Calculated properties

According to r2SCAN+rVV10, the reaction O-W(NtBu)2(NMe2)* + H2O + H2O → O-W(NtBu)2(OH)* + HNMe2 + H2O (co-reactant's ligand exchange; following O-H* + W(NtBu)2(NMe2)2 → O-W(NtBu)2(NMe2)* + HNMe2; the grafted W is bonded to one O of the surface) on α-cristobalite SiO2(101) with a single-silanol density of 4.9 nm⁻² (1.63 nm² cell) has a length of the new W-O bond in the product of 1.90 Å. According to r2SCAN+rVV10, the reaction O-H* + WF6 → O-WF5* + HF (first ligand exchange) on hydroxylated monoclinic ZrO2(001), with 7.5 bridging OH per nm² (1.07 nm² cell) has a length of the new W-O bond in the product of 1.82 Å.